Rb$_2$KHfOF$_5$ [I4mm, No. 107]
functional: DFT-r2SCAN
effective hole mass parallel to the ab plane: 8.2 m₀
m*$_h$,∥c: 12 m₀

CaZr$_2$F$_{10}$ [C2/c, No. 15]
functional: DFT-r2SCAN
hole mass 6° off [10$\bar{1}$]: 13 m₀
hole effective mass along b: 28 m₀

Ba$_6$ZnCo$_5$Si$_6$O$_{24}$ [P1, No. 1]
functional: r2SCAN+U
hole mass 17° off [11$\bar{1}$]: 37 m₀

TlPbGaS$_3$ [Cmcm, No. 63]
functional: r2SCAN+rVV10
hole effective mass along the a axis: 0.45 m₀
m*$_h$,∥c: 0.51 m₀
hole effective mass along b: 0.72 m₀

Ca2Bi10O17 [Cm]
functional: r2SCAN+rVV10
hole effective mass along the a axis: 7.1 m₀
hole effective mass along b: 12 m₀

C$_{15}$H$_{10}$N$_2$O [P$\bar{1}$, No. 2]
functional: r2SCAN+rVV10
effective mass of holes at 7° to the bc-plane normal: 5.8 m₀
effective hole mass along a direction tilted 7° from the c axis: 10 m₀
hole effective mass m$_h$* at 4° from the b* axis: 43 m₀

Cs$_3$MnCl$_6$ [I4/mmm, No. 139]
functional: r2SCAN+U+rVV10
effective hole mass parallel to the ab plane: 26 m₀
m*$_h$,∥c: 0.70 m₀

Fr$_3$P$_2$Cl$_9$ [P$\bar{3}$m1, No. 164]
functional: r2SCAN+rVV10
effective hole mass parallel to the ab plane: 1.3 m₀
m*$_h$,∥c: 0.70 m₀

C32H30CoN2O10 [P-1]
functional: r2SCAN+rVV10
hole effective mass at 4° from the a axis: 16 m₀

RbGeBr$_2$Cl [P4/mmm, No. 123]
functional: r2SCAN+rVV10
effective hole mass parallel to the ab plane: 0.044 m₀
m*$_h$,∥c: 0.091 m₀

FeHfSbO$_6$ [P4$_2$nm, No. 102]
functional: r2SCAN+U
effective hole mass parallel to the ab plane: 1.8 m₀
m*$_h$,∥c: 2.2 m₀

GaSiAsTe [P3m1, No. 156]
functional: r2SCAN+rVV10
effective hole mass parallel to the ab plane: 0.86 m₀
m*$_h$,∥c: 0.11 m₀

URb4Br7 [#12]
functional: r2SCAN+U
hole effective mass along b: 3.5 m₀

Ac$_2$ONBr [I$\bar{4}$m2, No. 119]
functional: r2SCAN+rVV10
effective hole mass parallel to the ab plane: 1.0 m₀

LaPa$_3$N$_6$ [P2$_1$/m, No. 11]
functional: DFT-r2SCAN
hole effective mass along b: 0.72 m₀
effective mass of holes at 2° to the bc-plane normal: 1.8 m₀
effective hole mass along a direction tilted 2° from the c axis: 3.2 m₀

AcSc(PO$_4$)$_2$ [P$\bar{3}$m1, No. 164]
functional: DFT-r2SCAN
effective hole mass parallel to the ab plane: 1.4 m₀

TbDyO$_2$Se [P3m1, No. 156]
functional: DFT-r2SCAN
effective hole mass parallel to the ab plane: 0.54 m₀
m*$_h$,∥c: 4.1 m₀

Cs$_2$Tl$_3$Br$_5$ [C2/m, No. 12]
functional: r2SCAN+rVV10
effective mass of holes at 20° to the bc-plane normal: 1.2 m₀
effective hole mass along a direction tilted 20° from the c axis: 3.5 m₀
hole effective mass along b: 4.7 m₀

UMn2CeO8 [#82]
functional: r2SCAN+U
effective hole mass parallel to the ab plane: 2.7 m₀
m*$_h$,∥c: 2.1 m₀

Sr$_2$MnMoO$_6$ [I4/m, No. 87]
functional: r2SCAN+U
effective hole mass parallel to the ab plane: 6.0 m₀
m*$_h$,∥c: 0.39 m₀

Zn2GeAs4 [Pnma]
functional: DFT-r2SCAN
hole effective mass along b: 0.44 m₀
m*$_h$,∥c: 0.53 m₀
hole effective mass along the a axis: 0.78 m₀

LaSnTe$_3$ [C2/m, No. 12]
functional: r2SCAN+rVV10
m* of holes at 7° from the normal to (001): 0.16 m₀
hole effective mass along b: 0.59 m₀
hole effective mass at 7° from the a axis: 2.0 m₀

Eu$_2$SeBr$_2$ [P$\bar{3}$m1, No. 164]
functional: r2SCAN+rVV10
effective hole mass parallel to the ab plane: 5.2 m₀

Na$_3$Sr$_3$BiSb$_2$ [P$\bar{6}$2m, No. 189]
functional: r2SCAN+rVV10
effective hole mass parallel to the ab plane: 1.9 m₀
m*$_h$,∥c: 0.21 m₀